Within scalar-relativistic Hartree-Fock, an isolated pair of neutral Rh and Pd atoms (lowest electronic state found, head-on collision, by centre-of-mass energy) (remark: not checked against measurements) is found to have a distance of closest approach (at 3 eV) of 2.004 Å, a distance of closest approach (at 10 eV) of 1.701 Å, a distance of closest approach (at 30 eV) of 1.435 Å, a distance of closest approach (at 100 eV) of 1.156 Å, a distance of closest approach (at 300 eV) of 0.920 Å and a distance of closest approach (at 1000 eV) of 0.696 Å. Within scalar-relativistic CCSD(T), an isolated pair of neutral H and Rb atoms (lowest electronic state found, head-on collision, by centre-of-mass energy) (remark: not checked against measurements; less sure, as one determinant describes the pair poorly) is found to have a distance of closest approach (at 30 eV) of 0.763 Å. the isolated neutral N–W diatomic system (lowest electronic state found, head-on collision, by centre-of-mass energy) was studied in scalar-relativistic MP2 (remark: not checked against measurements; lacks spin-orbit coupling, which matters here), where its distance of closest approach (at 1 eV) equals 1.288 Å, its distance of closest approach (at 3 eV) equals 1.256 Å, its distance of closest approach (at 10 eV) equals 1.174 Å, its distance of closest approach (at 30 eV) equals 1.040 Å and its distance of closest approach (at 100 eV) equals 0.848 Å. Within scalar-relativistic Hartree-Fock, the isolated neutral Kr–La diatomic system (lowest electronic state found, head-on collision, by centre-of-mass energy) (remark: not checked against measurements) is found to have a distance of closest approach (at 1000 eV) of 0.698 Å and a distance of closest approach (at 3000 eV) of 0.4917 Å. the isolated neutral H–Xe diatomic system (lowest electronic state found, head-on collision, by centre-of-mass energy) was studied in scalar-relativistic r²SCAN (remark: not checked against measurements), where its distance of closest approach (at 1 eV) equals 1.783 Å, its distance of closest approach (at 3 eV) equals 1.449 Å, its distance of closest approach (at 10 eV) equals 1.113 Å, its distance of closest approach (at 30 eV) equals 0.839 Å, its distance of closest approach (at 100 eV) equals 0.568 Å and its distance of closest approach (at 300 eV) equals 0.3684 Å. the isolated neutral Se–Kr diatomic system (lowest electronic state found, head-on collision, by centre-of-mass energy) was studied in scalar-relativistic CCSD(T) (remark: not checked against measurements), where its distance of closest approach (at 1 eV) equals 2.509 Å, its distance of closest approach (at 3 eV) equals 2.000 Å, its distance of closest approach (at 10 eV) equals 1.686 Å, its distance of closest approach (at 30 eV) equals 1.416 Å, its distance of closest approach (at 100 eV) equals 1.115 Å and its distance of closest approach (at 300 eV) equals 0.847 Å. the isolated neutral Ca–Fe diatomic system (lowest electronic state found, head-on collision, by centre-of-mass energy) was studied in scalar-relativistic MP2 (remark: not checked against measurements; less sure, as one determinant describes the pair poorly), where its distance of closest approach (at 1 eV) equals 1.938 Å. the isolated neutral Co–Au diatomic system (lowest electronic state found, head-on collision, by centre-of-mass energy) was studied in scalar-relativistic Hartree-Fock (remark: not checked against measurements), where its distance of closest approach (at 1 eV) equals 2.035 Å, its distance of closest approach (at 3 eV) equals 1.898 Å, its distance of closest approach (at 10 eV) equals 1.664 Å, its distance of closest approach (at 30 eV) equals 1.410 Å, its distance of closest approach (at 100 eV) equals 1.116 Å and its distance of closest approach (at 300 eV) equals 0.875 Å. Within scalar-relativistic LDA, the isolated neutral F–Tc diatomic system (lowest electronic state found, head-on collision, by centre-of-mass energy) (remark: not checked against measurements) is found to have a distance of closest approach (at 1000 eV) of 0.457 Å and a distance of closest approach (at 3000 eV) of 0.2991 Å. the isolated neutral Mo–Xe diatomic system (lowest electronic state found, head-on collision, by centre-of-mass energy) was studied in scalar-relativistic CCSD(T) (remark: not checked against measurements), where its distance of closest approach (at 1 eV) equals 2.530 Å, its distance of closest approach (at 10 eV) equals 1.875 Å, its distance of closest approach (at 30 eV) equals 1.583 Å, its distance of closest approach (at 100 eV) equals 1.267 Å, its distance of closest approach (at 300 eV) equals 0.983 Å and its distance of closest approach (at 1000 eV) equals 0.714 Å. Within scalar-relativistic CCSD(T), the isolated neutral Sr–Hg diatomic system (lowest electronic state found, head-on collision, by centre-of-mass energy) (remark: not checked against measurements) is found to have a distance of closest approach (at 1 eV) of 2.698 Å, a distance of closest approach (at 3 eV) of 2.337 Å, a distance of closest approach (at 10 eV) of 1.910 Å, a distance of closest approach (at 30 eV) of 1.558 Å, a distance of closest approach (at 100 eV) of 1.231 Å and a distance of closest approach (at 300 eV) of 0.973 Å. the isolated neutral B–Rb diatomic system (lowest electronic state found, head-on collision, by centre-of-mass energy) was studied in scalar-relativistic PBE0 (remark: not checked against measurements), where its distance of closest approach (at 1000 eV) equals 0.3687 Å and its distance of closest approach (at 3000 eV) equals 0.221 Å. Within scalar-relativistic Hartree-Fock, the isolated neutral He–S diatomic system (lowest electronic state found, head-on collision, by centre-of-mass energy) (remark: not checked against measurements) is found to have a distance of closest approach (at 1000 eV) of 0.1764 Å and a distance of closest approach (at 3000 eV) of 0.0893 Å. the isolated neutral Re–Pt diatomic system (lowest electronic state found, head-on collision, by centre-of-mass energy) was studied in scalar-relativistic Hartree-Fock (remark: not checked against measurements; lacks spin-orbit coupling, which matters here), where its distance of closest approach (at 1 eV) equals 2.122 Å, its distance of closest approach (at 3 eV) equals 1.968 Å, its distance of closest approach (at 10 eV) equals 1.742 Å, its distance of closest approach (at 30 eV) equals 1.500 Å, its distance of closest approach (at 100 eV) equals 1.234 Å and its distance of closest approach (at 300 eV) equals 1.005 Å. Within scalar-relativistic PBE0, the isolated neutral In–Re diatomic system (lowest electronic state found, head-on collision, by centre-of-mass energy) (remark: not checked against measurements) is found to have a distance of closest approach (at 300 eV) of 0.983 Å, a distance of closest approach (at 1000 eV) of 0.741 Å and a distance of closest approach (at 3000 eV) of 0.546 Å. Within scalar-relativistic LDA, the isolated neutral Rb–Cd diatomic system (lowest electronic state found, head-on collision, by centre-of-mass energy) (remark: not checked against measurements) is found to have a distance of closest approach (at 1000 eV) of 0.676 Å and a distance of closest approach (at 3000 eV) of 0.4764 Å. Within scalar-relativistic Hartree-Fock, the isolated neutral Y–Re diatomic system (lowest electronic state found, head-on collision, by centre-of-mass energy) (remark: not checked against measurements; lacks spin-orbit coupling, which matters here) is found to have a distance of closest approach (at 3 eV) of 2.026 Å, a distance of closest approach (at 10 eV) of 1.703 Å, a distance of closest approach (at 30 eV) of 1.446 Å and a distance of closest approach (at 100 eV) of 1.178 Å. the isolated neutral Sr–Ag diatomic system (lowest electronic state found, head-on collision, by centre-of-mass energy) was studied in scalar-relativistic ωB97M-V (remark: not checked against measurements), where its distance of closest approach (at 1 eV) equals 2.213 Å, its distance of closest approach (at 3 eV) equals 2.015 Å, its distance of closest approach (at 10 eV) equals 1.726 Å, its distance of closest approach (at 30 eV) equals 1.449 Å, its distance of closest approach (at 100 eV) equals 1.157 Å and its distance of closest approach (at 300 eV) equals 0.918 Å. Within scalar-relativistic r²SCAN, an isolated pair of neutral Li and B atoms (lowest electronic state found, head-on collision, by centre-of-mass energy) (remark: not checked against measurements) is found to have a distance of closest approach (at 1 eV) of 1.389 Å, a distance of closest approach (at 3 eV) of 1.226 Å, a distance of closest approach (at 10 eV) of 0.928 Å, a distance of closest approach (at 30 eV) of 0.635 Å, a distance of closest approach (at 100 eV) of 0.4117 Å and a distance of closest approach (at 300 eV) of 0.2525 Å. the isolated neutral Ar–Mn diatomic system (lowest electronic state found, head-on collision, by centre-of-mass energy) was studied in scalar-relativistic CCSD(T) (remark: not checked against measurements), where its distance of closest approach (at 1 eV) equals 2.342 Å, its distance of closest approach (at 3 eV) equals 1.921 Å, its distance of closest approach (at 10 eV) equals 1.554 Å, its distance of closest approach (at 30 eV) equals 1.241 Å, its distance of closest approach (at 100 eV) equals 0.924 Å and its distance of closest approach (at 300 eV) equals 0.701 Å. the isolated neutral Mg–Xe diatomic system (lowest electronic state found, head-on collision, by centre-of-mass energy) was studied in scalar-relativistic Hartree-Fock (remark: not checked against measurements), where its distance of closest approach (at 1 eV) equals 2.805 Å, its distance of closest approach (at 3 eV) equals 2.269 Å, its distance of closest approach (at 10 eV) equals 1.811 Å, its distance of closest approach (at 30 eV) equals 1.442 Å, its distance of closest approach (at 100 eV) equals 1.059 Å and its distance of closest approach (at 300 eV) equals 0.792 Å. Within scalar-relativistic ωB97M-V, the isolated neutral Fe–Se diatomic system (lowest electronic state found, head-on collision, by centre-of-mass energy) (remark: not checked against measurements) is found to have a distance of closest approach (at 1000 eV) of 0.558 Å and a distance of closest approach (at 3000 eV) of 0.3896 Å. Within scalar-relativistic CCSD(T), the isolated neutral S–Ag diatomic system (lowest electronic state found, head-on collision, by centre-of-mass energy) (remark: not checked against measurements) is found to have a distance of closest approach (at 1 eV) of 1.762 Å, a distance of closest approach (at 3 eV) of 1.671 Å, a distance of closest approach (at 10 eV) of 1.494 Å, a distance of closest approach (at 30 eV) of 1.272 Å, a distance of closest approach (at 100 eV) of 1.012 Å and a distance of closest approach (at 300 eV) of 0.794 Å. an isolated pair of neutral B and Ca atoms (lowest electronic state found, head-on collision, by centre-of-mass energy) was studied in scalar-relativistic ωB97M-V (remark: not checked against measurements), where its distance of closest approach (at 1000 eV) equals 0.3022 Å and its distance of closest approach (at 3000 eV) equals 0.1758 Å.